Calculated properties

compound & space group & system & theory & Sn Mössbauer isomer shift with respect to CaSnO$_{3}$ or SnO$_{2}$ [mm/s] & nuclear quadrupole splitting of Sn [mm/s] & main component V$_{zz}$ of the EFG tensor at Sn [×10²¹ V/m²] & EFG asymmetry parameter η at the Sn site \\
\hline
Ag$_{4}$GaSn & Imma, No. 74 & 119Sn Mössbauer resonance & DFT-r2SCAN & 2.43 & -0.90 & 9.77 & 0.86 \\
Fr$_{2}$O$_{3}$Sn & Cmcm, No. 63 & 119Sn Mössbauer resonance & DFT-r2SCAN & 0.50 & -0.59 & 6.32 & 0.92 \\
FeMn$_{2}$NSn & P4/mmm, No. 123 & 119Sn Mössbauer resonance & DFT-r2SCAN & 1.76 & -0.48 & 5.60 & 0.45 \\
Pd$_{2}$SnZr & P6$_{3}$/mmc, No. 194 & 119Sn Mössbauer resonance & DFT-r2SCAN & 1.50 & -1.51 & 18.2 & 0.00 \\